indium gallium sulfide InGaS2 [#187], lattice parameters set to InGaSe2 values by GGA-PBEsol => hole mass (harmonic mean over directions) 0.624 m_e
yttrium scandium tantalum oxide Y5ScTa2O14 [#12] by GGA-PBE => hole mass (harmonic mean over directions) 2.405 m_e
InAlSb2 [Cm], -2% uniaxial strain along [001] by GGA-PBE => hole mass (harmonic mean over directions) 0.129 m_e
14H-SiC, (10-10)-plane biaxial strain: +1.5% by GGA-PBEsol => hole mass (harmonic mean over directions) 0.707 m_e, energy relative to the unstrained cell 7.063 meV/atom, mean in-plane stress, positive in tension 7.810 GPa [measured: unstrained SiC (α, P63mc): hole mass 1 m_e (weighted average)]
18R-ZnS [R3m] by WC => hole mass (harmonic mean over directions) 0.398 m_e [measured: ZnS (phase not stated): hole mass 0.59 m_e]
SnSiO4 [Cmmm], at 6 GPa by GGA-PBE => hole mass (harmonic mean over directions) 1.372 m_e
hafnium titanium zirconium sulfide HfTiZr2S8 [#21], (100)-plane biaxial strain: -1.5% by GFN1-xTB (tight binding) => hole mass (harmonic mean over directions) 0.589 m_e, energy relative to the unstrained cell 1.799 meV/atom, mean in-plane stress, positive in tension -0.840 GPa
indium chloride In5Cl9 [#167], +2.4% (0001) biaxial strain, out-of-plane dimension fixed by GGA-PBEsol (remark: doubtful) => hole mass (harmonic mean over directions) 3.184 m_e